Calculated properties

Calculations on SnSiO4 [P312] with HSE06+BSE yield a binding energy E<sub>b</sub> of the lowest-energy direct exciton of 0.988 eV, a first bright exciton energy E<sub>X</sub> of 2.845 eV and a n(589 nm) with excitonic effects of 1.689.

With HSE06+BSE, we obtain for orthorhombic SiS<sub>2</sub> [Ibam, #72] a binding energy E<sub>b</sub> of the lowest-energy direct exciton of 1.157 eV and a n(589 nm) with excitonic effects of 2.183.

Calculations on tetragonal PbWO<sub>4</sub> [I4<sub>1</sub>/amd, #141] with G0W0+BSE yield a binding energy E<sub>b</sub> of the lowest-energy direct exciton of 0.607 eV and a n(589 nm) with excitonic effects of 2.091. As measured, PbWO4 (I41/a) has a refractive index of 2.3 (single crystal).

With G0W0+BSE, we obtain for C8H26Al2N4 [P-1] (at 3 GPa) a binding energy E<sub>b</sub> of the lowest-energy direct exciton of 0.895 eV, a first bright exciton energy E<sub>X</sub> of 5.415 eV and a n(589 nm) with excitonic effects of 1.745.

Calculations on NaLa2TaO6 [P21/c] with HSE06+BSE (remark: doubtful) yield a binding energy E<sub>b</sub> of the lowest-energy direct exciton of 0.969 eV, a first bright exciton energy E<sub>X</sub> of 5.018 eV and a n(589 nm) with excitonic effects of 2.131.

Calculations on orthorhombic YTaO<sub>4</sub> [Cmc2<sub>1</sub>, #36] (+3% uniaxial strain along [001]) with HSE06+BSE yield a binding energy E<sub>b</sub> of the lowest-energy direct exciton of 0.489 eV, a first bright exciton energy E<sub>X</sub> of 4.783 eV and a n(589 nm) with excitonic effects of 2.202.

With HSE06+BSE, we obtain for CsZnF3 [Pm-3m] a binding energy E<sub>b</sub> of the lowest-energy direct exciton of 1.245 eV and a n(589 nm) with excitonic effects of 1.646.

Calculations on rhombohedral Ba<sub>2</sub>MgB<sub>2</sub>O<sub>6</sub> [R-3m, #166] with HSE06+BSE yield a binding energy E<sub>b</sub> of the lowest-energy direct exciton of 0.688 eV and a n(589 nm) with excitonic effects of 1.899.